{"formula": "Ni₂SbTe", "sg": "Pbcm", "xc": "DFT (r2SCAN)", "unscreened plasma energy of free electrons [eV]": 4.38, "least unscreened plasma energy over polarisations [eV]": 4.13, "lowest plasmon [eV]": 17.97, "plasmonic quality −ε1/ε2 at 633 nm": 0.77, "sunlight absorbed by an opaque piece [%]": 33, "daylight through a 10 nm film [%]": 36}
{"formula": "Ti4C2O", "sg": "C2/m", "xc": "DFT (r2SCAN)", "remark": "metallic, and in good metals electrons carry most of the heat", "bulk over shear modulus": 1.60, "longitudinal sound speed [km/s]": 8.53, "transverse sound speed [km/s]": 4.98, "mean sound speed [km/s]": 5.52, "Debye temperature [K]": 732, "minimum lattice thermal conductivity [W/(m K)]": 2.0}